the reaction SiF3I* → SiF3* + I* on Si-terminated HfSi(210) (axes b < c < a) by r2SCAN+rVV10//rev-vdW-DF2 (remark: the same calculation in rev-vdW-DF2 missed its lab check) → reaction barrier measured from the adsorbed reactant 0.16 eV, apparent activation energy relative to the gas-phase reactant -0.59 eV
otherwise clean AlN(101̄0) surface, reaction Cl* + H* → HCl(g) (recombinative desorption) at two top atoms that face each other across a trough (Al-Cl and N-H), simulation cell of area 1.23 nm² by r2SCAN+rVV10 (remark: its k-points omit Γ, so the gap may be too wide) → E_HOMO (slab, vs. vacuum, before reaction) -5.84 eV, E_LUMO of the slab vs. vacuum (before the step) -2.94 eV, slab HOMO energy vs. vacuum after reaction (any gas-phase product removed) -5.83 eV, E_LUMO − E_vac of the slab after reaction, with any gaseous byproduct removed -2.42 eV
Ru(0001) with a (2×2) O adlayer at quarter-monolayer coverage in hcp hollows, band of the C-H stretch of CH3 bonded to N (the higher in wavenumber of 2 such; one mode per cell) at the reacting site after the step SiMe3(NMe2) → SiMe3* + NMe2*, simulation cell of 1.0 nm² by r2SCAN+rVV10 (remark: not checked against measurements; the product may have lower forms) → IR intensity per cell with the field normal to the surface 15 km/mol
bilayer of boron phosphide on WSSe (Se-W-S from the bottom) in AbA Cb stacking, anion positions in capital letters, lowest plane first, strained to remove the lattice mismatch by rev-vdW-DF2 with spin-orbit coupling (remark: not checked against measurements) → VBM at K relative to the vacuum level above -5.317 eV, VBM weight on layer 1 from the bottom 44 %, VBM weight on layer 2 from the bottom 56 %, conduction band minimum at K relative to the top vacuum level -4.430 eV, layer-projected weight of the conduction band minimum (CBM) on layer 1 from the bottom 2 %, layer-projected weight of the conduction band minimum (CBM) on layer 2 from the bottom 98 %
wurtzite CdSe [P63mc], interstitial Pt by r2SCAN+rVV10 → Bader charge on Pt for defect charge state q = +2 0.01 e, Bader charge on Pt for defect charge state q = +1 -0.22 e, Bader charge on Pt for defect charge state q = 0 -0.43 e
homogeneous gas-phase protolytic reaction between TiCl₃I and HI producing TiCl₂I₂ and HCl by CCSD(T)//ωB97X-D3(BJ) (remark: the same calculation in ωB97M-V missed its lab check on activation energies; its basis overbinds saddles with such heavy atoms, so the barrier is probably too low) → Δ‡H at 298 K (singlet PES, referenced to separated reactants) 63.5 kJ mol⁻¹
h-BN [P63/mmc], B on N's site, at the measured lattice, charge +1, spin 1/2, about C1 symmetry, nucleus: B with 3 B at 1.69 to 1.83 Å and 1 N at 1.77 Å, part of the defect and with the most spin by HSE06 (remark: the state is in doubt) → ¹¹B quadrupolar coupling constant CQ -3.50 MHz, nuclear quadrupole coupling asymmetry η 0.22, N↑ − N↓ in the atom's Voronoi cell 0.383 electrons, s-orbital spin population in the atom's PAW sphere 0.014 electrons, local p-channel spin population (PAW-sphere projection) 0.256 electrons
5-atom gold nucleus on the surface of monolayer MoTe₂, minimum-energy piled-up or vertical arrangement by r2SCAN+rVV10 → shortest Au-Au distance in the cluster 2.60 Å, shortest bond length to surface Te 2.61 Å, cluster net charge from Bader analysis -0.50 e, Σm_Hirshfeld over the cluster atoms (spin only) 0.5 Bohr magnetons, cluster–support adhesion energy, E_adh (gas-phase cluster fixed in the adsorbed geometry as reference, positive for binding) 2.94 eV